First-principles data

Cr1 O7 P2 (C2/c) by r²SCAN+U -> volume 11.4 Å^3/atom
C₉H₁₃CuN₄S₄ (P-1) by r²SCAN+rVV10 -> electron density-of-states effective mass 13 m0, 300 K effective density of conduction-band states N_C 1.1e+21 cm^-3, energy separation to the next conduction band 0.00 eV, effective mass of holes 6.4 m0, m*_DOS,h 5.4 m0, effective valence band density of states (300 K) 3.2e+20 cm^-3